crystal	symmetry	case	method	remark	result
amorphous CaMgSi2O6	-	reaction Si-O + HF → Si-F + H-O of one molecule with one Si-O bond, at one 1.6 Å bond picked for a low transition state, with the attacked Si bonded to 4 O, and the leaving O to 1 Si and 2 Ca at angles of 94° and 134° to the bond	transition-state theory on r2SCAN+rVV10	not checked against measurements; a learned potential made the glass; other bonds change too; includes the molecule's move from another atom, where it may react more easily; rough, as the saddle's unstable mode wasn't resolved; the attacked bond doesn't fully break; no tunnelling or back reaction	log10 of the prefactor in s⁻¹ (including the zero-point term, 25 °C) 11.9; log10 of the prefactor in s⁻¹ (including the zero-point term, 400 °C) 12.5; log10 of the prefactor in s⁻¹ (including the zero-point term, 900 °C) 12.7
the transition state of the gas-phase protolysis Ir(EtCp)(CO)2 + HCOOH → Ir(HCOO)(CO)2 + EtCpH	-	singlet path; EtCpH: 1-ethylcyclopentadiene	ωB97X-D3(BJ)	-	H-C distance (forming bond) 1.45 Å; H-C Mayer bond order (forming bond) 0.42
Al3GaP4	P-43m, No. 215	selenium on the phosphorus site, alloy with ordered site occupancies	DD-RSH-CAM	a further charge may be stable; this method missed its lab check	highest stable charge 1 e; lowest stable charge 0.00 e
aqueous cleavage of the Si-O bond of Si(OH)3-OAl(OH)3⁻ (a cluster model of a silicate of Al) by HF with H3O⁺	-	associative reaction path, 1 M etchant as a preformed complex, 3 added explicit waters	ωB97M-V/SMD//B3LYP-D4	this method missed its lab check; includes the metal's uptake of water; the metal may hold too few waters; forms with a further bridge, which can be much lower, were left out	Gibbs energy of the reactant complex relative to the separated reactants (25 °C) -51.8 kJ/mol; Gibbs energy of the first transition state relative to the separated reactants (Si-F forms, 25 °C) -10.8 kJ/mol; Gibbs energy of the first intermediate relative to the separated reactants (adduct, 25 °C) -16.1 kJ/mol; Gibbs energy of the second transition state relative to the separated reactants (2 H transfers, 25 °C) -5.5 kJ/mol
MoO2Cl2 on F-capped TiN(111), one full F layer on the next layer's N sites	-	coverage 1.08 per nm², reacted: split into MoOFCl2 (with F from the surface, unbound) and O (on Ti), 1 Mo-O bond opened	r2SCAN+rVV10	not checked against measurements; an idealized termination; other products may be lower	reactive adsorption energy from the gas (negative if exothermic) -1.25 eV
a-GaZnO (Ga:Zn = 2:1)	-	O atom (bonded to 2 Ga and 1 Zn at 1.82 to 1.89 Å), quenched, defect-free, sample ID 5	r2SCAN with semicore states	such values missed their lab check; a learned potential made the glass	quadrupole coupling C_Q of ¹⁷O 5.29 MHz
an O vacancy in amorphous In-Sc oxide (In:Sc = 5:1)	-	-	HISS	a learned potential made the glass; not checked against measurements	standard deviation over sites of the lowest single-hop barrier (charge +2, the vacancy moves) 0.44 eV
the reaction Co(cyclo[CCHCHCHCH])(Cp)* → Co(Cp)* + cyclo[CCHCHCHCH]* on Co(0001)	-	-	harmonic transition-state theory on rev-vdW-DF2	this method missed its lab check on barriers; an adsorbate's ring lies on the surface, and has nearly left its metal; the saddle has no imaginary mode on a rigid slab	log10 of the forward rate constant in s⁻¹ (200 °C) 4.9; log10 of the forward rate constant in s⁻¹ (300 °C) 6.3; log10 of the forward rate constant in s⁻¹ (400 °C) 7.4
first intermediate of silicon nitride etching in water, modelled as hydrolysis of the Si-N bond of the cluster SiF3-N(SiH3)2	-	6 further explicit waters, in pure water, associative path; at this point: adduct	ωB97M-V/SMD//B3LYP-D4	-	Si-N Wiberg bond order (bond to the leaving group) 0.73; intrinsic atomic orbital charge on the central Si 1.97 e; intrinsic atomic orbital charge on the leaving N -1.33 e; Si-O Wiberg bond order (new bond) 0.59
wurtzite aluminum nitride	P63mc, No. 186	pair made of a hydrogen interstitial and a nitrogen interstitial, charge +1, C1 symmetry, local vibrational mode: the highest of 4, mainly a stretch of N-H	r2SCAN meta-GGA	-	share of the mode's kinetic energy (on the defect's H) 0.94; share of the mode's kinetic energy (on the defect's N) 0.06; angle of the motion from the c axis (for the defect's H) 83 degrees
alpha-aluminum oxide	-	pair made of zinc on the aluminum site and zirconium on the aluminum site, charge +1, spin 1/2, about C1 symmetry, nucleus: Zr with 6 O at 1.96 to 2.19 Å, part of the defect, 4.28 Å from the atom with the most spin	HSE06 hybrid DFT	the isotropic part lacks core polarization	axial ⁹¹Zr hyperfine coupling b (A∥ = a + 2b) -0.30 MHz
NH2/NH-terminated β-Si3N4(0001) (6.0 and 6.0 nm⁻², respectively)	-	reaction N-H* + TiF4 → N-TiF3* + HF (first ligand exchange), lateral cell size 1.50 nm²	r2SCAN+rVV10	-	Ti-N distance at the transition state (a bond that the reaction forms) 1.88 Å; N-H distance at the transition state (a bond that the reaction breaks) 1.59 Å; Ti-F distance at the transition state (a bond that the reaction breaks) 2.88 Å
dissociation of adsorbed RuF5 into adsorbed RuF4 and F on F-precovered Ru(0001) (11.8 F atoms per nm²)	-	lateral cell area: 1.02 nm²	r2SCAN+rVV10//rev-vdW-DF2	the same calculation in rev-vdW-DF2 missed its lab check on clean surfaces' barriers; the barrier may be too high, as the path starts above the reactants' lowest state	energy of the transition state relative to the gas-phase reactant -0.06 eV; energy of the transition state less that on the clean surface, both relative to the gas 4.46 eV
AbC BcA-stacked ZrSSe/SnSe2 heterobilayer with ZrSSe on top, ordered Se-Zr-S from the bottom	-	sites labeled bottom to top, uppercase for anions and lowercase for cations, strained to the same lattice parameter	HSE06 on r2SCAN+rVV10 geometries	not checked against measurements	calculated band gap 1.30 eV
zincblende gallium(III) arsenide	-	rhodium interstitial, charge state -1	r2SCAN meta-GGA	-	Bader charge of As (one atom 4.6 Å from the defect's centre) -0.65 e
SiO2(101) (α-cristobalite, 4.9 single silanols/nm²)	-	band of the O-H stretch of weakly hydrogen-bonded OH bonded to Si (2 modes per cell) at the reacting site before the step O-HfCl3* + HCOOH → O-HfCl2(O2CH)* + HCl (earlier: HfCl4 binds at O-H and loses Cl as HCl), A_cell = 1.6 nm²	r2SCAN+rVV10	not checked against measurements	infrared intensity (per cell, field normal to the surface) 82 km/mol
free-standing TiO2(110) thin film (rutile, P42/mnm, 6 cation layers)	-	1 La_Ti and 1 H_i in a bare 2×1 cell of 38 Å², dopants in the first subsurface cation layer	r2SCAN on r2SCAN+rVV10 geometries	the same calculation in r2SCAN+rVV10 missed its lab check	segregation energy from the film's middle (negative if favorable) -0.629 eV per La
4H-silicon carbide	P63mc, No. 186	pair made of magnesium on the silicon site and phosphorus on the silicon site, lowest formation energy configuration for each q	DD-r2SCAN	not checked against measurements	relaxation volume (charge -1, Fermi level at the valence band top) 4.9 Å³; relaxation volume (charge -1, Fermi level at the conduction band bottom) 4.4 Å³; slope of the formation energy with tensile biaxial strain in the (001) plane (charge -1, Fermi level at the valence band top) -122 meV/%; slope of the formation energy with tensile strain under uniaxial stress along [100] (charge -1, Fermi level at the valence band top, minimum over orientations) -63 meV/%; slope of the formation energy with tensile strain under uniaxial stress along [100] (charge -1, Fermi level at the valence band top, maximum over orientations) -42 meV/%
cubic boron nitride	-	pair made of magnesium on the boron site and a hydrogen interstitial, charge -1, spin 1/2, about C3v symmetry, nucleus: Mg with 1 H at 1.67 Å and 4 N at 1.80 to 1.85 Å, part of the defect, 1.67 Å from the atom with the most spin	PBEsol on HSE06 geometries	this charge is never the stable one; the isotropic part lacks core polarization	isotropic ²⁵Mg hyperfine coupling a 0.16 MHz; axial ²⁵Mg hyperfine coupling b (A∥ = a + 2b) -1.34 MHz
gaseous Nb(tBu)Cl4⁻	-	doublet, anion of: (tert-butyl)tetrachloroniobium	ωB97X-D3(BJ)	-	Hirshfeld charge on the Nb atom 0.60 e; Hirshfeld charge on the tert-butyl ligand -0.31 e; least positive Hirshfeld charge on one Cl atom -0.34 e; most positive Hirshfeld charge on one Cl atom -0.29 e; Hirshfeld spin population on the Nb atom 0.82; Hirshfeld spin population on the tert-butyl ligand 0.03
amorphous In-Zn oxide (In:Zn = 5:1)	-	In atom (bonded to 6 O; 3.83 Å from the defect) (the higher in coupling of 2 such) at an O vacancy holding one H (charge +1; as H on metal; the missing O was bonded to 2 In and 1 Zn; nearest metals Zn at 1.9 Å, In at 2.2 Å, In at 2.6 Å, Zn at 2.7 Å and In at 3.3 Å)	r2SCAN meta-GGA	such values missed their lab check, which had only other elements; a learned potential made the glass; includes a lasting rearrangement of the glass	quadrupole coupling C_Q of ¹¹⁵In 259 MHz; field-gradient asymmetry η 0.34
gas-phase dissociative electron attachment e⁻ + SnHEt3 → SnHEt2⁻ + C2H5	-	-	CCSD(T)//ωB97X-D3(BJ)	not checked against measurements	thermochemical threshold energy at 0 K 1.09 eV
2H-molybdenum diselenide	-	iron interstitial, μi = μi(pure element) for every species	HSE06 hybrid DFT	a lower state may be missing; a hybrid suits this metal reservoir poorly; not checked against measurements	formation energy with Fermi level in mid gap 1.74 eV; most stable charge with Fermi level in mid gap 1 e; formation energy with Fermi level at valence band top (charge +2) 0.55 eV; formation energy with Fermi level at valence band top (charge +1) 1.03 eV; formation energy with Fermi level at valence band top (charge 0) 2.22 eV; formation energy with Fermi level at valence band top (charge -1) 3.55 eV
BP (F-43m) at a substitutional Te doping level of 6.7×10²⁰ cm⁻³ (P-site dopant fraction x = 1.56%)	-	without spin-orbit coupling, periodic arrangement of neutral dopant atoms, undoped bulk r2SCAN cell dimensions	HSE06 on r2SCAN geometries	this method missed its lab check	calculated change in the band gap on doping (between the host-like band edges) -0.054 eV
monoclinic hafnia	P21/c, No. 14	pair made of calcium on the hafnium site and a lithium interstitial, charge -1, atom: O with 2 Hf at 1.99 to 2.07 Å, 1 Li at 2.04 Å and 1 Ca at 2.26 Å, 2.0 Å from the defect	HSE06 ΔSCF on r2SCAN geometries	such values missed their lab check	core-level O 1s binding-energy shift (relative to the same site in the perfect crystal) -0.66 eV; core-level O 1s binding-energy shift (relative to the mean over O's sites in the perfect crystal) -0.92 eV
gaseous MnO3	-	name: manganese trioxide	binary-encounter-Bethe (BEB) theory on Hartree-Fock orbitals with an ωB97M-V threshold	not checked against measurements; its ionization threshold is unsure	electron-impact ionization rate coefficient (Maxwellian electrons, kT = 2 eV) 2.9e-17 m³/s; electron-impact ionization rate coefficient (Maxwellian electrons, kT = 3 eV) 4e-16 m³/s; electron-impact ionization rate coefficient (Maxwellian electrons, kT = 5 eV) 4e-15 m³/s; electron-impact ionization rate coefficient (Maxwellian electrons, kT = 10 eV) 2.9e-14 m³/s
the gas-phase protolysis Ti(CH3)Cl3 + (CH3)3CNH2 → Ti((CH3)3CNH)Cl3 + CH4	-	-	transition-state theory with Eckart tunneling on r2SCAN-D4//ωB97X-D3(BJ)	the same calculation in ωB97M-V missed its lab check on rates	log10 of the rate constant in cm³ molecule⁻¹ s⁻¹ (100 °C, high-pressure limit) -22.0; log10 of the rate constant in cm³ molecule⁻¹ s⁻¹ (200 °C, high-pressure limit) -20.9; log10 of the rate constant in cm³ molecule⁻¹ s⁻¹ (300 °C, high-pressure limit) -20.0; log10 of the rate constant in cm³ molecule⁻¹ s⁻¹ (400 °C, high-pressure limit) -19.4
zincblende gallium(III) phosphide	-	iridium on the gallium site, charge state +2	r2SCAN meta-GGA	-	Bader charge of P (mean over 4 atoms 2.3 Å from the defect's centre) -0.45 e; Bader charge of Ga (mean over 11 atoms 3.9 Å from the defect's centre) 0.78 e
gaseous Ti(NHMe)(NMe2)3	-	name: tris(dimethylamido)(methylamido)titanium	G0W0@ωB97X-D3(BJ)//ωB97X-D3(BJ)	not checked against measurements	binding energy of occupied level 7 (counted from the highest, with levels of like energy grouped) 12.8 eV; binding energy of occupied level 8 (counted from the highest, with levels of like energy grouped) 13.5 eV; binding energy of occupied level 9 (counted from the highest, with levels of like energy grouped) 13.7 eV; binding energy of occupied level 10 (counted from the highest, with levels of like energy grouped) 14.3 eV; binding energy of occupied level 11 (counted from the highest, with levels of like energy grouped) 14.7 eV; binding energy of occupied level 12 (counted from the highest, with levels of like energy grouped) 15.1 eV
Sc impurity at the bcc-Mo Σ13(510)[001] STGB	-	one segregated atom for every 0.76 nm² of boundary	r2SCAN meta-GGA	only its sign was checked against measurements	Rice-Wang change in the work of separation per solute atom (negative if embrittling) (solute at its most stable site on either fracture surface) -0.74 eV; change in the work of separation per area (solute at its most stable site on either fracture surface) -0.16 J/m²
the reaction Rh(EtCp)(cod)* + H* → Rh(cod)* + EtCpH* on Rh(100)	-	EtCpH: 1-ethylcyclopentadiene, cod: 1,5-cyclooctadiene	harmonic transition-state theory on RPBE//rev-vdW-DF2	the program warned about an electronic state; only an estimate, as no saddle converged	log10 of the backward rate constant in s⁻¹ (300 °C, per site at unit coverages) -7.1
a-InGaO (In:Ga = 2:1)	-	Ga atom (neighbours O at 1.88, 1.89, 1.91, 1.92 and 2.15 Å; nearest metal Ga at 2.96 Å), quenched, defect-free, sample ID 7	HSE06 ΔSCF on r2SCAN geometries	not checked against measurements; a learned potential made the glass	core-level Ga 2p binding-energy shift (relative to its element's mean in the defect-free film) -0.44 eV